First-principles data

| formula | theory | remark | result |
|---|---|---|---|
| the reaction Ru(CH3C(CH)C(CH2)CH3)* → Ru* + CH3C(CH)C(CH2)CH3* on Ru(0001) | r2SCAN+rVV10//rev-vdW-DF2 | the same calculation in rev-vdW-DF2 missed its lab check | forward activation barrier from the adsorbed reactant 0.22 eV |
| *HCHO → *HCO + *H on the N/Ti-terminated TiN(100) facet | r2SCAN+rVV10//rev-vdW-DF2 | the same calculation in rev-vdW-DF2 missed its lab check | forward activation barrier from the adsorbed reactant 1.38 eV; saddle-point energy with respect to the gaseous reactant -0.28 eV |
| reaction Al(N(CH3)2)(Cp)* → Al(Cp)* + N(CH3)2* on Al-terminated θ-CuAl2(001) | optB88-vdW//rev-vdW-DF2 | the same calculation in rev-vdW-DF2 missed its lab check | forward activation barrier from the adsorbed reactant 0.95 eV |
| the reaction SiHF* → SiF* + H* on Si-terminated tetragonal MoSi2(112) | r2SCAN+rVV10//rev-vdW-DF2 | the same calculation in rev-vdW-DF2 missed its lab check; the surface itself rearranges | forward activation barrier from the adsorbed reactant 0.66 eV |
| step Al(CH3CH(CH2)CH3)Cl2* → AlCl2* + CH3CH(CH2)CH3* on the Al/Ni-terminated NiAl(110) surface | r2SCAN+rVV10//rev-vdW-DF2 | the same calculation in rev-vdW-DF2 missed its lab check | forward activation barrier from the adsorbed reactant 0.74 eV; saddle-point energy with respect to the gaseous reactant -1.18 eV |
| scission of H2O* into OH* and H* on the (100) face of the δ phase of Ni2Si terminated by Ni (axes b < a < c) | rev-vdW-DF2 | this method missed its lab check | forward activation barrier from the adsorbed reactant 1.00 eV; saddle-point energy with respect to the gaseous reactant 0.34 eV |
| step Al(N(CH3)2)F2* → AlF2* + N(CH3)2* on the Al/Rh-terminated RhAl(110) surface | optB88-vdW//rev-vdW-DF2 | the same calculation in rev-vdW-DF2 missed its lab check | forward activation barrier from the adsorbed reactant 0.84 eV; saddle-point energy with respect to the gaseous reactant -1.67 eV |
| CH3CH(CH3)O* → CH3CHCH3* + O* on the Si-terminated C54-TiSi2(111) surface | r2SCAN+rVV10//rev-vdW-DF2 | the same calculation in rev-vdW-DF2 missed its lab check | forward activation barrier from the adsorbed reactant 1.08 eV |
| the reaction cyclo[CH(SiI)CHCHCHCH]* → (Cp)* + SiI* on Si-terminated CoSi2(111) | optB88-vdW//rev-vdW-DF2 | the same calculation in rev-vdW-DF2 missed its lab check | forward activation barrier from the adsorbed reactant 0.51 eV |
| *RhF5 → *RhF4 + *F over Rh(111) | r2SCAN+rVV10//rev-vdW-DF2 | the same calculation in rev-vdW-DF2 missed its lab check; the slab's lower magnetic state isn't used | forward activation barrier from the adsorbed reactant 0.48 eV |
| the reaction MoO2(NH3)* → MoO(NH2)(OH)* on Mo/N-terminated β-Mo2N(001) | rev-vdW-DF2 | this method missed its lab check | forward activation barrier from the adsorbed reactant 1.16 eV |
| the reaction Al(C2H5)Cl* → Al(C2H5)* + Cl* on Al/Ir-terminated IrAl(110) | r2SCAN+rVV10//rev-vdW-DF2 | the same calculation in rev-vdW-DF2 missed its lab check | forward activation barrier from the adsorbed reactant 0.15 eV |